Simulation summary

Within HSE06 hybrid DFT, GaAlAsSb (Pmm2) (remark: doubtful: the step to a band edge, which was taken from another method's bands, may not hold here) is found to have a theoretical minimum direct band gap of 1.054 eV.